Ni2CuAl4 in R3m was studied in PET-OMat-S (machine-learned potential), where its heat of formation equals -0.20 eV/atom.